First-principles data

α-quartz SiO2 in P3221, Al on Si's site next to S on O's site, charge +3, C1 symmetry, local vibrational mode: the only one, mainly a stretch of O-S, in a phonon gap / HSE06 at r2SCAN's lattice (remark: its lab check passed, but had no case like this; the structure may be metastable in r2SCAN) / harmonic frequency: 951 cm^-1
wurtzite GaN, Be_{Ga}–Be_{Ga} center, most favourable atomic arrangement for each defect charge / r²SCAN (remark: the pair may not be bound; not checked against measurements) / transition level ε(−2/−1) measured from the VBM: 0.70 eV / pressure derivative of the (-1/-2) level position above the valence-band maximum: -16 meV/GPa / linear pressure coefficient of E_CBM − ε(-1/-2): 52 meV/GPa
tetragonal (P42/nmc) HfO2 with Li on 6.25% of the cation sites and compensating vacancies on 4.69% of the O sites, stress-free, one quasi-random Hf30Li2O61 cell / LDA (remark: the same calculation in r2SCAN+rVV10 missed its lab check; the tetragonal cell is distorted, and is tetragonal only on average) / average clamped static dielectric constant: 34.4 / smallest principal value of ε_r^S (static): 22.3 / intermediate principal low-frequency dielectric constant at constant strain, ionic plus electronic: 23.8 / largest principal static relative permittivity ε^S: 57.2
a-In–Ga–Zn–O with cation ratio In:Ga:Zn = 1:3:2, O atom (bonded to 3 Ga; 3.52 Å from the defect) at interstitial H (charge +1; as a hydroxyl; nearest metals Ga at 2.3 Å, Ga at 2.4 Å, Zn at 2.5 Å, Zn at 2.9 Å and Ga at 3.1 Å) / LAK on r2SCAN geometries (remark: such values missed their lab check; a learned potential made the glass; includes a lasting rearrangement of the glass; the sign means little, as η is near 1) / ¹⁷O quadrupole coupling C_Q (eQV_zz/h): -3.87 MHz
TaN(001)/a-Al2O3/TaN(001) stack with 4.8 extra O atoms per nm², N atom (bonded to 5 Ta at 2.07 to 2.34 Å; 2.3 Å from the defect's centre; 4.0 Å into the electrode from the electrode's other outer plane) at interstitial O (3.3 Å into the electrode from the electrode's outer plane) in a stack / PBEsol ΔSCF on r2SCAN geometries (remark: atoms' shifts narrowly missed their lab check; one small model of the interface; the stack has a lower, rebuilt form; includes a wider rearrangement of the stack) / N 1s CLS vs. the same atom with the defect absent: -1.02 eV / initial-state contribution to the N 1s core-level shift relative to the same atom without the defect: -1.03 eV / final-state (screening) contribution to the N 1s binding energy shift relative to the same atom in the defect-free structure: 0.01 eV
interstitial Hf solute atom in hydrogen-containing amorphous silicon nitride (SiN:H, 20% H), defect charge +1, E_F at mid-gap, mean over cells (lowest-energy site in each) / PBEsol on r2SCAN geometries (remark: not checked against measurements; the glass is a bond-switching model; charge or spin leaves the guest in some cells; the glass settled further in some cells) / solution energy with respect to elemental bulk Hf: 0.88 eV / insertion energy relative to an isolated Hf atom: -6.18 eV
*SiHF2 → *SiHF + *F on the Co/Si-terminated CoSi2(110) facet / r2SCAN+rVV10//rev-vdW-DF2 (remark: not checked against measurements) / surface reaction energy ΔE, each adsorbate in its own cell: 0.43 eV
gaseous Co(MeCp), name: (methylcyclopentadienyl)cobalt / G0W0@ωB97X-D3(BJ)//ωB97X-D3(BJ) (remark: not checked against measurements) / electron binding energy of occupied level 1, numbered downward from the highest with degenerate levels taken together: 6.6 eV / electron binding energy of occupied level 2, numbered downward from the highest with degenerate levels taken together: 7.1 eV / electron binding energy of occupied level 3, numbered downward from the highest with degenerate levels taken together: 7.6 eV / electron binding energy of occupied level 4, numbered downward from the highest with degenerate levels taken together: 8.1 eV / electron binding energy of occupied level 5, numbered downward from the highest with degenerate levels taken together: 8.2 eV / electron binding energy of occupied level 6, numbered downward from the highest with degenerate levels taken together: 8.5 eV
an As vacancy near the interface of Al2O3 on As-terminated In0.5Ga0.5As(001), 3.8 Å into the In0.5Ga0.5As from interface 1, the upper As-terminated (001) face of In0.5Ga0.5As against Al2O3, at a site bonded to 2 Ga + 2 In / HSE06 (remark: one site in one model) / M_tot (spin) for charge state -1: 0.00 Bohr magnetons / shortest Ga–In separation across the vacancy, charge state -1: 2.69 angstrom
gas-phase dissociative ionization e⁻ + Cu(nacnac)(OH2) → Cu(OH2)⁺ + nacnac + 2 e⁻, nacnac: N,N'-dimethyl-2,4-pentanediiminato / r2SCAN-D4//ωB97X-D3(BJ) (remark: not checked against measurements) / thermochemical onset at 0 K: 10.30 eV
TiN/AlN/TiN stack in short circuit ((0001)-oriented wurtzite film, Ti-terminated (111) electrodes), 8 cation planes thick, rock-salt TiN strained to fit the film, abrupt single-domain model, with 1 N added for each outermost cation at its top interface, polarized toward the top interface / PBEsol on r2SCAN+rVV10 geometries (remark: not checked against measurements; sensitive to spin in the reference capacitor) / Φ_n(top interface) − Φ_n(stoichiometric top interface): 0.62 eV
monoclinic ZrO2 in P21/c, Sc on Zr's site next to interstitial H, charge -1, spin 1/2, about C1 symmetry, nucleus: Zr with 7 O at 2.13 to 2.26 Å, with the most spin / r2SCAN on HSE06 geometries (remark: this charge is never the stable one) / N↑ − N↓ in the atom's Voronoi cell: 0.304 electrons
rutile (TiO2), Tc_{Ti}, charge -2, spin 3/2, about Cs symmetry, nucleus: Tc with 6 O at 1.97 to 2.06 Å, part of the defect and with the most spin / PBEsol on HSE06 geometries (remark: not checked against measurements; this charge is never the stable one) / eQV_zz/h for the technetium-99 nucleus: -10.6 MHz
single F atom inserted into amorphous Ru50Ta50, single cell, lowest-energy site, Ta neighbors at 2.09, 2.14 and 2.19 Å, no ZPE / PBEsol on rescaled r2SCAN geometries (remark: not checked against measurements; a learned potential made the glass) / incorporation energy per atom at the most stable site (F2 gas reference): -1.68 eV
NbAl3 in I4/mmm, tetragonal, migration of the phosphorus interstitial, fastest direction, in the (001) plane, at 1 bar P2, assuming a dilute solution and no compound formation / PBEsol + harmonic transition-state theory on rescaled r2SCAN geometries and vibrations (remark: not checked against measurements) / log10 permeability in atoms/(m·s) at 100 °C: -28.2 / log10 permeability in atoms/(m·s) at 400 °C: -7.7 / log10 permeability in atoms/(m·s) at 800 °C: 1.8
a-In–Ga–Zn–O with cation ratio In:Ga:Zn = 1:1:2, O atom (bonded to 2 Ga and 1 Zn; 3.14 Å from the defect) at an O vacancy (charge 0; the missing O was bonded to 1 In and 2 Zn; nearest metals Zn at 1.6 Å, Zn at 1.6 Å, In at 2.1 Å, Zn at 2.8 Å and In at 3.0 Å) / HSE06 on r2SCAN geometries (remark: such values missed their lab check; a learned potential made the glass) / ¹⁷O quadrupole coupling C_Q (eQV_zz/h): 6.17 MHz